Calculated properties

layered hexagonal GaN co-doped with 8.33 cat% Ca and 8.33 cat% Ti, held flat (clamped to the wurtzite phase's (0001) plane at -2% biaxial strain, one quasi-random Ga40Ca4Ti4N48 cell) was studied in r²SCAN (remark: not checked against measurements), where its relative energy with respect to the wurtzite film equals 556.0 meV per formula unit.